Zr₄Ga₂CN in P3̄m1 by r²SCAN => shortest Zr–N bond length 2.28 Å, shortest Zr–C bond length 2.29 Å, shortest Zr–Ga bond length 2.93 Å